Calculated properties

Lu2In2GaN5 [R-3m] by r2SCAN+D3(BJ) -> lowest Γ-point phonon frequency excluding acoustic modes (imaginary reported as negative) 56.68 cm⁻¹, average high-frequency dielectric constant 8.193, direction-averaged n(0) 2.862